DFT results

At the HSE level, the point defect Cl$_{Se}$ in Ag$_3$AsSe$_4$ (space group P-43m) (1 in 16) (remark: doubtful: the run may have ended in a false, metastable or unconverged electronic or spin state) shows a density of states within about 0.4 eV of the Fermi level of 0.286 states/eV per atom.
At the GGA-PBEsol level, the point defect Si$_{Sb}$ in half-Heusler ZrRuSb (1 in 8) shows a density of states within about 0.4 eV of the Fermi level of 1.121 states/eV per atom.
At the BLYP level, Cr$_2$ZnC (space group P6$_3$/mmc) shows a density of states within about 0.4 eV of the Fermi level of 0.871 states/eV per atom.
According to rev-vdW-DF2, the point defect Br$_{Se}$ (site 5 of 5) in Ta$_2$Pt$_2$Se$_5$Te$_3$ (space group P3m1) (1 in 20) has a density of states within about 0.4 eV of the Fermi level of 0.426 states/eV per atom.
At the r2SCAN-L level, Cd substituting for Pd in La4PdAg3 (space group P4/mmm) (1 in 4) shows a density of states within about 0.4 eV of the Fermi level of 0.986 states/eV per atom.
According to HISS, D88 pentatitanium trisilicide has a density of states within about 0.4 eV of the Fermi level of 0.377 states/eV per atom.
At the HSE level, Sn substituting for In in Mg3Au2In (space group Pmc21) (1 in 4) shows a density of states within about 0.4 eV of the Fermi level of 0.242 states/eV per atom.
According to HSEsol, Mg2PdGa8 (space group P4/mmm) has a density of states within about 0.4 eV of the Fermi level of 0.307 states/eV per atom.
At the HSE level, the point defect W$_{Pd}$ (4-fold site) in palladium silicide (Pd$_2$Si) (space group P31m) (1 in 18) shows a density of states within about 0.4 eV of the Fermi level of 0.263 states/eV per atom.
According to r2SCAN+SOC, Au substituting for Cu (4-fold site) in La2PdCu3As4 (space group C222) (1 in 9) has a density of states within about 0.4 eV of the Fermi level of 0.312 states/eV per atom.
At the GGA-PBEsol level, the point defect As$_{Ti}$ in delta′-dititanium nitride (1 in 20) shows a density of states within about 0.4 eV of the Fermi level of 0.546 states/eV per atom.
According to GGA-PBEsol, the point defect B$_{C}$ in V$_4$AlC$_2$ (space group Cmcm) (1 in 12) has a density of states within about 0.4 eV of the Fermi level of 0.631 states/eV per atom.
At the HSE level, the neutral point defect Ir$_{Hf}$ in ScHfIrRh (space group F-43m) (32-atom cell) shows a density of states within about 0.4 eV of the Fermi level of 0.438 states/eV per atom.
According to r²SCAN, LaNiGeN (space group P4/nmm) has a density of states within about 0.4 eV of the Fermi level of 0.436 states/eV per atom.
At the r²SCAN level, the neutral point defect V$_{Cd}$ (site 4 of 4) in Cd$_6$SSe$_5$ (space group Cmmm) (24-atom cell) shows a density of states within about 0.4 eV of the Fermi level of 0.496 states/eV per atom.
According to GGA-PBEsol, the point defect Ni$_{Co}$ in full-Heusler MnCo$_2$Ge (1 in 16) has a density of states within about 0.4 eV of the Fermi level of 0.445 states/eV per atom, a spin polarisation near the Fermi level of 35.96 % and a largest spin moment on one atom of 3.066 μB.
At the GGA-PBEsol level, AgPt$_3$Cu$_2$Al$_{10}$ (space group Amm2) shows a density of states within about 0.4 eV of the Fermi level of 0.344 states/eV per atom.
At the HSE level, vanadium incorporated on the Ti sublattice (site 2 of 2) in HfTi$_2$RuO$_8$ (space group Pmmm) (1 in 6) (remark: not the ground state) shows a density of states within about 0.4 eV of the Fermi level of 0.001 states/eV per atom, a net spin moment of the cell of 7 μB and a largest spin moment on one atom of 1.307 μB.
According to SG4, BiIn$_2$Sb$_3$Te$_9$ (space group P1) has a density of states within about 0.4 eV of the Fermi level of 0.290 states/eV per atom.
At the rVV10 level, 1T-PtSe2 (space group P-3m1) (remark: doubtful: the average over energy may be far from the value at the Fermi level itself, and can even change the other way) shows a density of states within about 0.4 eV of the Fermi level of 0.298 states/eV per atom.
At the HSE12s level, the neutral point defect H$_{i}$ in Y$_2$Rh$_5$P$_2$ (space group P4/mmm) (36-atom cell) shows a density of states within about 0.4 eV of the Fermi level of 0.321 states/eV per atom.
According to HSE06+D3(BJ), NbWSSe$_3$ (space group Pmn2$_1$) has a density of states within about 0.4 eV of the Fermi level of 0.299 states/eV per atom.
According to r2SCAN+D3(BJ), the point defect Cu$_{Ag}$ in CuAl2-type AgIn$_2$ (1 in 8) has a density of states within about 0.4 eV of the Fermi level of 0.352 states/eV per atom.
At the HSE level, a neutral Zr-on-La antisite in La6ZrO12 (space group R-3) (38-atom cell) shows a density of states within about 0.4 eV of the Fermi level of 0.765 states/eV per atom.
At the rMS-RPBEl level, Sr6In2NF (space group Fm-3m) (remark: doubtful) shows a density of states within about 0.4 eV of the Fermi level of 0.625 states/eV per atom.
At the r2SCAN+D3(BJ)+SOC level, the point defect Sb$_{Se}$ (site 2 of 6) in HfZr$_3$Se$_6$Te$_2$ (space group P3m1) (1 in 24) shows a density of states within about 0.4 eV of the Fermi level of 0.185 states/eV per atom.
According to GGA-PBEsol, the neutral point defect V$_{P}$ (next to 2 Nb and 4 W) in TaNb$_2$WP$_4$ (space group Pmm2) (32-atom cell) has a density of states within about 0.4 eV of the Fermi level of 0.396 states/eV per atom.
According to HSE12, the neutral point defect V$_{Cu}$ in Ca$_3$Ni$_6$Cu$_2$Al (space group C2/m) (36-atom cell) has a density of states within about 0.4 eV of the Fermi level of 0.298 states/eV per atom.
At the r2SCAN+D3(BJ) level, Sc$_6$ZnCd$_4$Si (space group Amm2) shows a density of states within about 0.4 eV of the Fermi level of 0.716 states/eV per atom and an energy of mixing from Sc6Zn5Si and Sc6Cd5Si in the Cmmm structure of 19.08 meV/atom.
At the HSE level, the point defect Br$_{Se}$ (8-fold site) in Pd$_3$Se$_2$ (space group Cmcm) (1 in 12) shows a density of states within about 0.4 eV of the Fermi level of 0.435 states/eV per atom.
According to vdW-DF2, a neutral Ag vacancy (site 3 of 3) in Pt3Ag5 (space group R-3m) (32-atom cell) has a density of states within about 0.4 eV of the Fermi level of 0.421 states/eV per atom.
According to r2SCAN+D3(BJ), the point defect Ga$_{Pt}$ in Pt$_3$In$_2$ (space group P6$_3$/mmc) (1 in 24) has a density of states within about 0.4 eV of the Fermi level of 0.250 states/eV per atom.